Simulation summary

extra Ag atom in organosilicate glass (SiCOH) with one methyl group to each Si, charge q = 0, average of all cells by DFT (r2SCAN) (remark: not checked against measurements; the glass is a bond-switching model) → barrier to migrate 10 Å from its lowest site 0.42 eV
Mo atom dissolved interstitially in amorphous Sc2O3, charge q = 0, average of all cells by DD-PBE0 on r2SCAN geometries (remark: not checked against measurements; a learned potential made the glass; a lower path may be missing) → barrier to migrate 10 Å from its lowest site 2.49 eV